Si0.5Ge0.5(100)-(2×1), with one H on each dimer atom versus amorphous SiO2 with 4.1 OH per nm², initial uptake of Mo(CO)6 with no inhibitor, precursor at 10 Pa by transition-state theory on ωB97M-V//r²SCAN+rVV10 (no better than guessing on published processes) (remark: r2SCAN+rVV10 missed its lab check on sticking probabilities; first steps on ideal surfaces, not a film's selectivity; one patch of a glass that a learned potential made; the slab has a lower form; this approach missed its lab check on selectivity) => log10 of the uptake rate on H-terminated SiGe over that on SiO2 (150 °C) -6.0, log10 of the uptake rate on H-terminated SiGe over that on SiO2 (250 °C) -4.6, log10 of the uptake rate on H-terminated SiGe over that on SiO2 (350 °C) -3.6